DFT results

Task: estimate the SevenNet-l3i5 (machine-learned potential) result for cobalt metastannate in R32, rhombohedral.
Answer: Voigt–Reuss–Hill shear modulus 44.45 GPa, aggregate Young's modulus Y (VRH) 121.0 GPa, C11 219.4 GPa, C12 129.6 GPa, C13 105.7 GPa and C33 198.1 GPa

Task: estimate the DFT-PBE result for Sc2AlN3 in I4/mmm, tetragonal.
Answer: Voigt–Reuss–Hill shear modulus 155.2 GPa, aggregate Young's modulus Y (VRH) 370.9 GPa, C11 420.2 GPa, C12 52.35 GPa, C13 126.8 GPa and C33 370.9 GPa